Crystal, Symmetry, Theory, Remark, Highest polar longitudinal optical phonon frequency [cm⁻¹]
monoclinic Tb2Te4O11, "C2/c, No. 15", r2SCAN, -, 817
monoclinic SrAsS3, "P2_1/c, No. 14", r2SCAN and r2SCAN+rVV10, -, 460
sanbornite (barium disilicate), -, r2SCAN, -, 1137
monoclinic AgZrO(AsO4), "C2/c, No. 15", r2SCAN, has imaginary modes, 899
monoclinic lithium vanadium pyrophosphate, "P2_1, No. 4", r2SCAN+U and HSE06, -, 1256
orthorhombic Ba2In5As5, "Pnma, No. 62", r2SCAN and r2SCAN+rVV10, -, 216
anhydrite III (calcium sulphate), "P6_222, No. 180", r2SCAN, -, 1231
hexagonal Rb6HgSe4, "P6_3mc, No. 186", r2SCAN and r2SCAN+rVV10, -, 162
2H-cuprous ferrite, "P6_3/mmc, No. 194", r2SCAN+U and HSE06, -, 706
Bi3AuO6, P2/m, r2SCAN, -, 611
tetragonal Ca4P2Te, "I-42d, No. 122", r2SCAN and r2SCAN+rVV10, -, 337
wurtz-kesterite Ag2FeSiS4, -, r2SCAN and HSE06, -, 531
CaB2C6, Fmm2, r2SCAN, -, 1461
tetragonal Cu2CrS4, "P-42m, No. 111", r2SCAN and r2SCAN+rVV10, -, 491
monoclinic NaGeTaO5, "C2/c, No. 15", r2SCAN, -, 909
Y2InSbO7, Imma, r2SCAN, -, 795